According to HSE06@PBE, a (10-10) slab of AlInS3 (space group R-3) (3.7 Å thin film) has a calculated electronic band gap of 2.97 eV.